Calculated properties

## TeSeO4 in Ima2
HSE06 results
calculated smallest direct band-gap energy E_g,dir: 4.31 eV

## SiO2 in Cm, N on O's site
r2SCAN, against HSE06's band edges results
donor CTL below the CB minimum: 6.27 eV
depth of the deepest nitrogen defect level: 3.54 eV
acceptor ionization energy: 3.87 eV

## (111) Th2Ir6B surface in Fm-3m, No. 225
r2SCAN results
workfunction: 4.35 eV

## MgZn2Se3 in Cc, (010) surface, against: ZnSe
r2SCAN+rVV10 results
semilocal ionization energy: 6.16 eV
E_vac − E_CBM (semilocal DFT): 3.85 eV

## SrGd2BeO5 in Pnma, No. 62
r2SCAN results
ρ_calc: 7.38 g/cm3
energy above the convex hull of competing phases: 94 meV/atom
energy of cohesion: 6.39 eV atom⁻¹

## CaFe2O4-type calcium gallate
r2SCAN results
shear modulus G: 103 GPa
tensile modulus: 261 GPa

## CsTaS3 in P63mc
r2SCAN+rVV10 results
volume per atom: 27.5 Å³/atom

## Sr2Zn3O5 in Amm2, No. 38
r2SCAN results
net spin moment: 0.00 μB per atom

## In24MoSi23O72 in C2, No. 5
r2SCAN results
remark: the magnetic order is undecided
largest site-resolved magnetic moment: 1.00 Bohr magnetons
saturation magnetisation μ_0M_s: 0.01 T

## Li2Cu5Si4O14 in P-1, No. 2
r2SCAN+U results
shear modulus G: 53 GPa
tensile modulus: 131 GPa

## uranium dodecaboride in Fm-3m, No. 225
r2SCAN results
degree of elongation of the equilibrium particle shape: 1
equilibrium morphology flatness: 1
Wulff-averaged surface energy: 3.10 J m-2
ΔE_f (5 nm particle): -0.092 eV atom⁻¹
sphericity (Wulff construction): 0.98

## Ba2SbI in R-3m, No. 166
r2SCAN+rVV10 results
shear modulus G: 14 GPa
tensile modulus: 34 GPa